revPBE gives ZnS (P3m1) a formation energy of -0.73 eV per atom. In the lab, ZnS (phase not stated) shows a formation enthalpy of -206 kJ/mol, or -1.07 eV/atom (298 K).
r2SCAN predicts that Ga2 N1 P1 (P-3m1, #164) has a formation energy of 0.31 eV per atom.
SevenNet-l3i5 (machine-learned potential) gives Al1 In1 O6 Zn3 (R3m, #160) a formation energy of -1.82 eV per atom.
PET-OMAD-S (machine-learned potential) gives Al1 In1 N2 (Pna2₁, #33) a formation energy of -0.75 eV per atom.